According to r²SCAN, Cd3P2 [Ia-3] has an effective mass of electrons of 0.05 m_e. Experiment gives Cd3P2 (phase not stated) an electron mass of 0.048 m_e (90 K).

At the GGA-PBE level, Zr$_{2}$NbWC$_{4}$ [#12] (+2.4% uniaxial deformation along [100]) shows a computed E$_{gap}$ of 0.00 eV.

According to GGA-PBEsol, TaMo$_{2}$CrN$_{4}$ [#156] (remark: doubtful) has a length of lattice vector a of 2.839 angstrom, a c-axis lattice parameter of 11.01 angstrom, a density ρ of 10.39 g/cm3, an average nearest-neighbour interatomic distance of 2.123 angstrom, a minimum first-shell distance around Mo of 2.130 angstrom and a longest Mo–neighbour distance in the first coordination sphere of 2.205 angstrom.

At the PBEsol+D3 level, ordered GaAs$_{0.2}$Sb$_{0.8}$ [#44] shows a computed E$_{gap}$ of 0.00 eV. As measured, GaAs0.2Sb0.8 (alloy, F-43m) has a band gap of 0.68 eV (polycrystal, 300 K, optical).

According to r²SCAN, orthorhombic barium titanium oxide has a relative energy E$_{rel}$ (reference: Pm$\bar{3}$m structure) of -5.28 meV atom⁻¹.

At the DFT-LDA level, HgZn3Te4 [Amm2] (-2% uniaxial strain along [010]) shows a reciprocal of the direction-averaged inverse hole effective mass of 0.137 m_e, an E$_{strained}$ − E$_{unstrained}$ of 2.317 meV atom⁻¹ and an axial stress under uniaxial loading (tensile positive) of -1.289 GPa.

According to r²SCAN, Pb$_{3}$As$_{2}$O$_{8}$ [#5] (constrained to the Pb$_{3}$V$_{2}$O$_{8}$ lattice) has a computed E$_{gap}$ of 3.91 eV.

According to GGA-PBEsol, Mg$_{2}$AgCd [#225] (at 4 GPa) has an average DOS within approximately ±0.2 eV of the Fermi level of 0.257 states/eV per atom and a ⟨v$_{F}$⟩ of 13.10 10⁵ m/s.